First-principles data

* hafnon (hafnium silicate), substitutional scandium impurity at the hafnium site, charge 0, spin 1/2, about C1 symmetry, nucleus: O with 1 Si at 1.63 Å, 1 Sc at 2.17 Å and 1 Hf at 2.20 Å, 2.62 Å from the atom with the most spin: HSE06 (remark: a lower, rearranged state exists) ¹⁷O A_iso -6.85 MHz, electron–nuclear dipolar coupling constant T for ¹⁷O (A∥ = A_iso + 2T) -3.21 MHz, net spin within the atom's Voronoi cell 0.017 electrons, site-projected net spin of s character (PAW sphere) 0.001 electrons, p contribution to the site's PAW-sphere spin magnetisation 0.015 electrons
* SiF2CH3/Pt(111) adsorption system: r2SCAN+rVV10//rev-vdW-DF2 (remark: the same calculation in rev-vdW-DF2 missed its lab check) formation energy ΔEf with respect to gaseous CH4, SiH4, HF and H2 -4.22 eV